Simulation summary

Formula & System & Method & Remark & Ru–H bond length [Å] & Shortest Ru-Ru bond distance [Å] & Longest Ru–Ru bond length [Å] & Length of the Ru-C bond to the adsorbed species [Å] \\
\hline
clean Ru(0001) surface & surface Ru atom (bonded to H and 9 Ru, and to C of the adsorbate; level with the adsorbate-free surface's top heavy atom; one of 2 alike) beside reacted SiMe3(NHSiMe3) (split into C5H16NSi2 (on Ru) and CH3 (on Ru)), coverage 0.99 × 10¹⁴ cm⁻² & r²SCAN+rVV10 & other products may be lower & 1.96 & 2.58 & 2.73 & 2.36 \\